Formula; Symmetry; Method; Reflectance dip wavelength [nm]; Reflectance R(λ_dip) [%]
MgZrNiRh; F4̄3m, No. 216; r²SCAN; 700; 35
Y6GeSe5; C2/m; r²SCAN; 630; 10
CaY₅Se₆; C2/m, No. 12; r²SCAN; 420; 6
TmCu4Ag; F-43m; r²SCAN; 740; 49
ScNb₅C₆; C2/m, No. 12; r²SCAN; 520; 32
Cu2VSe4; P-42m; r2SCAN+rVV10; 550; 28
Ba₄Ag₂N; I4/mmm, No. 139; r²SCAN; 530; 26
Sc₂HfRh₄Zn; R3̄m, No. 166; r²SCAN; 490; 35